Calculated properties

(100) Cu$_2$SSe$_2$Si surface (Cmc2$_1$), 5.7 Å film by evGW0@PBEsol => calculated energy band gap 3.2 eV
(001) GeMg$_2$O$_4$ surface (Fddd), 10.8 Å film by HSE06 => electron affinity χ 3.2 eV
rammelsbergite (NiAs2) (Pnnm), (100) surface, 9.5 Å film by r2SCAN => density of states within about 0.2 eV of the Fermi energy 0.286 states/eV per atom
FePt$_2$ (I4/mmm) by HSE06 => net magnetic moment μ 1.4 μB/atom
Se$_8$Sn$_3$W (P$\bar{3}$m1) by r2SCAN+rVV10 => theoretical density 6.383 g/cm³, ⟨d$_{NN}$⟩ 2.620 angstrom, a-axis length 7.649 angstrom, lattice constant c 6.015 angstrom, average bond length from Sn to its 6 closest atoms 2.733 angstrom, average bond length from W to its 6 closest atoms 2.545 angstrom
O$_8$P$_2$RbTa (C2/m), neutral tantalum self-interstitial, 36-atom cell, from the pure elements by HSE06 => formation energy 4.6 eV
Ba$_3$Cr$_2$S$_6$ (R$\bar{3}$c), nitrogen substituting for sulfur, 1 in 24 by HLE16 (remark: not the ground state; doubtful) => net spin magnetic moment per cell 23 Bohr magnetons, largest on-site spin moment 4.016 Bohr magnetons
C$_3$Si$_2$Zr (Pmm2), neutral zirconium self-interstitial, 24-atom cell, from the pure elements by LDA (remark: doubtful: it includes the strain energy of another functional's geometry) => formation energy 0.9 eV
(11$\bar{2}$0) B4 MgS surface, 18.1 Å film by HSE06 => calculated smallest direct gap 4.528 eV
CaNNiP, film, in (100) orientation,, about 7 Å thick (on the ordered crystal's own axes) by SCAN+rVV10 => density of states within about 0.2 eV of the Fermi energy 0.404 states/eV per atom
(010) AuInSe$_3$Sn surface (Cmcm), 13.9 Å film by HISS+SOC (remark: doubtful: it includes the strain energy of another functional's geometry) => γ$_{surf}$ 0.1 J m-2
AlFe$_9$Si$_6$ (Amm2), close pair by r2SCAN (remark: doubtful) => net spin magnetic moment per cell 31.14 Bohr magnetons, pair binding energy (negative = bound) 0.574 eV